{"formula": "CH2CH2OH adsorbed on Mo(110) precovered with 1.1 PhMe per nm²", "case": "surface cell area 1.75 nm²", "xc": "rev-vdW-DF2", "remark": "this method missed its lab check on clean surfaces", "formation energy (against CH4(g), H2O(g) and H2(g)) [eV]": 1.01}
{"formula": "CH3O on Ir(100)", "xc": "r2SCAN+rVV10//rev-vdW-DF2", "remark": "the same calculation in rev-vdW-DF2 missed its lab check", "formation energy (against CH4(g), H2O(g) and H2(g)) [eV]": 0.53}